{"formula": "Ti₄La₃O₁₂", "sg": "No. 62", "xc": "r2SCAN+U", "effective mass of holes in the b direction [m0]": 0.42, "hole effective mass along c [m0]": 16, "effective mass of holes in the a direction [m0]": 45}